| Compound | Space group | Theory | Result |
|---|---|---|---|
| tetragonal Rh2FeV | #123 | r2SCAN | closest Fe–Rh contact distance 2.63 angstrom; closest V–Rh contact distance 2.63 angstrom |
| tetragonal AlRu3Si2 | #123 | r2SCAN | V_zz(Al) 0.58 ×10²¹ V/m²; asymmetry parameter of the electric field gradient at Al 0.00; absolute value of eQV_zz/h at the aluminum nucleus 2.07 MHz; highest Al NQR frequency 0.621 MHz; V_zz(Si) -0.28 ×10²¹ V/m²; asymmetry parameter of the electric field gradient at Si 0.00 |